## Mn3 Rb2 S4 (#72)
PBE results
volume per atom: 26.6 Å3/atom

## Ba2 La1 O6 V1 (#36), treated as non-magnetic
r²SCAN results
volume per atom: 18.4 Å3/atom

## Pt1 S1 Se1 (#62)
r2SCAN+rVV10 results
volume per atom: 21.1 Å3/atom

## ZrFeAs (P-62m)
LDA results
volume per atom: 14.4 Å3/atom